compound; symmetry; expt.; functional; electron effective mass [m_e]
Pb2HgCrO6; P-1; -; r²SCAN+rVV10; 3.40
C13H12BrN3O4; Cc; -; r²SCAN+rVV10; 38.00
NaScW2O8; P2/c; -; r²SCAN; 3.60
K2Zn2Si8O19; C2; -; r²SCAN; 0.55
BaCeAgSe3; Cmcm; -; r²SCAN+rVV10; 1.30
CsScGe2Br8; P-3; -; r²SCAN+rVV10; 3.60
InGa2F9; P321; -; r²SCAN; 0.53
Na6Mn3Br14; P3; -; r²SCAN+U+rVV10; 42.00
Cs3Nb2AsSe11; Cc; -; r²SCAN+rVV10; 1.90
CuInSnS4; Imma; -; r²SCAN; 0.43
Hf2Se3S; P-3m1; -; r²SCAN+rVV10; 0.63
Ca(SeH)I; P63mc; -; r²SCAN+rVV10; 0.73
YGeF7; P21/c; -; r²SCAN; 0.87
Rb2LaGaO4; I-4; -; r²SCAN; 0.48
HgIn4As4Se; R3m; -; HSE06+SOC; 0.03
Ba2GeS4; Ama2; -; r²SCAN+rVV10; 0.65
Ba5Al2As6; Pbam; -; r²SCAN+rVV10; 0.42
C23H19N3S2; C2; -; r²SCAN+rVV10; 3.20
Na2LaTmTe4; P2/m; -; r²SCAN+rVV10; 0.52
C26H32N2NiO2S4; P-1; -; r²SCAN+rVV10; 12.00
NaBaMoN3; C2/c; -; r²SCAN; 1.90
InGa2AlO6; C2/c; -; r²SCAN; 0.30
CuCl; Fm-3m; CuCl (F-43m): electron mass = 0.43 m_e; r²SCAN; 0.28
KCu2HfBr8; P-1; -; r²SCAN+rVV10; 8.60